Simulation summary

r2SCAN predicts that rhombohedral Ba3AgBiO6 (R-3c, No. 167) has a shear elastic modulus of 33.0 GPa, a modulus of elasticity of 88.0 GPa, a Poisson's ratio (μ) of 0.33, a mass per unit volume of 7.11 g/cm^3, a bulk modulus under hydrostatic loading of 86.7 GPa and an A^U of 0.63. r2SCAN predicts that trigonal Ca10(AsO4)6S (P-3, No. 147) has a B/G ratio of 2.11, a vl of 6.07 km/s, a transverse wave speed cT of 3.27 km/s, a mean sound velocity vm of 3.65 km/s, a ΘD of 452 K and a minimum lattice contribution to the thermal conductivity of 1.2 W m-1 K-1. r2SCAN gives orthorhombic Mg2AgAl (Cmcm, No. 63) a λ_dip (reflectance) of 700 nm and a reflectance at the dip of 74 %. r2SCAN gives La3CmO7 (Cmcm) a conduction-band density-of-states effective mass of 3.4 m_e, a CB effective density of states at 300 K of 1.6e+20 cm^-3, an energy difference from the first conduction band to the next with the same spin of 0.00 eV, a separation between Ec↑ and Ec↓ of 1.92 eV, a mh of 1.6 m_e and a hole DOS effective mass of 1.1 m_e. r2SCAN predicts that orthorhombic Mo2Ir3B5 (Imm2, No. 44) has an elastic tensor component C11 of 582 GPa, an elastic tensor component C12 of 157 GPa, an elastic tensor component C13 of 152 GPa, an elastic tensor component C22 of 664 GPa, an elastic tensor component C23 of 218 GPa and an elastic tensor component C33 of 518 GPa. r2SCAN shifted to the HSE06 gap predicts that monoclinic Ba2Rh3O8 (C2/m, No. 12) has a refractive index at 589 nm for light polarized at 29° to b of 2.69, a n (λ = 589 nm, E at 26° to a) of 1.97 and a refractive index at 589 nm at 22° to the c axis of 3.56. r2SCAN gives orthorhombic Y3BC3 (Cmcm, No. 63) an elastic tensor component C11 of 250 GPa, an elastic tensor component C12 of 57.2 GPa, an elastic tensor component C13 of 48.9 GPa, an elastic tensor component C22 of 234 GPa, an elastic tensor component C23 of 100 GPa and an elastic tensor component C33 of 204 GPa. r2SCAN gives rhombohedral KIO3 an ab-plane effective electron mass of 0.51 m_e and an electron m* (∥ c) of 0.52 m_e. r2SCAN predicts that monoclinic Nb2NiGe2 (C2/m, No. 12) has a 4d-projected electron count per Nb site in the occupied bands of 4.4, a mean energy of the filled niobium 4d states measured from the Fermi level of -2.69 eV, a 3d-projected electron count per Ni site in the occupied bands of 8.9, a mean energy of the filled nickel 3d states measured from the Fermi level of -2.60 eV, a 4s-projected electron count per Ge site in the occupied bands of 1.3 and a mean energy of the filled germanium 4s states measured from the Fermi level of -10.06 eV. r2SCAN+rVV10 predicts that monoclinic Ca2YPaSb4 (P2/m, No. 10) has a Pa–Sb nearest-neighbor distance of 3.03 Å, an Y–Sb nearest-neighbor distance of 3.10 Å and a Ca–Sb nearest-neighbor distance of 3.16 Å. r2SCAN+U predicts that cubic CsFeO2 (Fd-3m, No. 227) has a shear elastic modulus of 22.1 GPa, a modulus of elasticity of 60.8 GPa, a Poisson's ratio (μ) of 0.38, a mass per unit volume of 4.71 g/cm^3, a bulk modulus under hydrostatic loading of 82.2 GPa and an A^U of 3.3. r2SCAN+rVV10 gives monoclinic FeC6N6H4 (P2_1/c, No. 14) a splitting of the top two valence bands of 0.00 eV.